DFT results

crystal & space group & system & functional & work function [eV] \\
\hline
FeMnYGe$_{2}$ & - & (100)-oriented film, about 8 Å thick, with Cr for the outermost Mn & GGA-PBEsol & 4.17 \\
In$_{2}$Se$_{5}$(100) slab & I4/m & 3.6 Å film & r²SCAN & 6.18 \\
ScY$_{2}$Ge$_{2}$(100) slab & P4/mbm & 3.6 Å film & HISS & 3.07 \\
Sc$_{5}$GeTe$_{5}$(100) slab & C2/m & 6.0 Å film & HSE06 & 4.09 \\
Sc$_{5}$SbTe$_{4}$(001) slab & I4/m & 8.7 Å film & HISS & 3.11 \\
Nb$_{2}$TiAs(110) slab & I$\bar{4}$ & 14.4 Å film & optB88-vdW & 3.81 \\
Sn$_{2}$In$_{3}$PtY$_{3}$ & - & (10$\bar{1}$0)-oriented film, about 13 Å thick (on the ordered crystal's own axes), with Pb for the outermost Sn & HSE12s+SOC & 3.46 \\
PtIr$_{2}$(001) slab & Cmcm & 9.6 Å film & HSE12s & 5.76 \\